| crystal | symmetry | method | result | expt. |
|---|---|---|---|---|
| BaTeO2(SO4) | #4 | r²SCAN | ρ 4.11 g cm⁻³; E_hull (compound itself excluded from the hull) 93 meV atom⁻¹; E_coh 4.59 eV per atom | - |
| LaFe5P3 | Pnma | r²SCAN | ρ 6.63 g cm⁻³; E_hull (compound itself excluded from the hull) 79 meV atom⁻¹; E_coh 4.71 eV per atom; DOS(EF) 0.47 per eV per atom | - |
| Bi2RuO6 | #2 | r²SCAN | ρ 8.67 g cm⁻³; E_hull (compound itself excluded from the hull) 17 meV atom⁻¹; E_coh 4.25 eV per atom | - |
| LiCaP | P63/mmc | LAK | ρ 2.24 g cm⁻³; E_hull (compound itself excluded from the hull) 21 meV atom⁻¹ | - |
| CaRuInGe2 | #59 | r²SCAN | ρ 6.42 g cm⁻³; E_hull (compound itself excluded from the hull) 70 meV atom⁻¹; E_coh 4.13 eV per atom; DOS(EF) 0.34 per eV per atom | - |
| Zn3O2Se | #14 | r²SCAN+rVV10 | ρ 5.71 g cm⁻³; E_hull (compound itself excluded from the hull) 61 meV atom⁻¹; E_coh 3.57 eV per atom | - |
| YFeGe | #63 | r²SCAN | ρ 6.26 g cm⁻³; E_coh 4.66 eV per atom; DOS(EF) 0.445 per eV per atom | - |
| MnCo2As | #119 | r²SCAN | ρ 8.06 g cm⁻³; E_hull (compound itself excluded from the hull) 193 meV atom⁻¹; E_coh 3.94 eV per atom; DOS(EF) 0.86 per eV per atom | - |
| CBi | #69 | r²SCAN+rVV10 | ρ 7.48 g cm⁻³; E_hull (compound itself excluded from the hull) 239 meV atom⁻¹; E_coh 4.89 eV per atom; DOS(EF) 0.28 per eV per atom | - |
| tetragonal Ba2YCu3O6 | P4/mmm | r²SCAN | ρ 6.13 g cm⁻³; E_coh 5.21 eV per atom | density 6.19 g/cm³ (tetragonal oxygen-defect perovskite, single crystal, X-ray density from cell, single-crystal X-ray diffraction) |
| CrSnSe2 | #139 | r²SCAN | ρ 5.22 g cm⁻³; E_hull (compound itself excluded from the hull) 211 meV atom⁻¹; E_coh 3.37 eV per atom; DOS(EF) 0.40 per eV per atom | - |
| PtGa2 | P4/n | r²SCAN | ρ 10.85 g cm⁻³; E_hull (compound itself excluded from the hull) 68 meV atom⁻¹; E_coh 4.35 eV per atom; DOS(EF) 0.27 per eV per atom | - |
| Ag7Mg7Fe3AlO3F27 | #143 | r²SCAN+U | ρ 4.82 g cm⁻³; E_hull (compound itself excluded from the hull) 40 meV atom⁻¹ | - |
| orthorhombic lanthanum titanium trioxide | - | r²SCAN | ρ 6.27 g cm⁻³; E_hull (compound itself excluded from the hull) -18 meV atom⁻¹; E_coh 6.95 eV per atom; DOS(EF) 0.09 per eV per atom | - |
| NiPd5 | P-3m1 | r²SCAN | ρ 11.36 g cm⁻³; E_hull (compound itself excluded from the hull) 8 meV atom⁻¹; E_coh 4.20 eV per atom; DOS(EF) 0.98 per eV per atom | - |
| NiInGe | #12 | r²SCAN | ρ 7.56 g cm⁻³; E_hull (compound itself excluded from the hull) 79 meV atom⁻¹; E_coh 3.75 eV per atom; DOS(EF) 0.25 per eV per atom | - |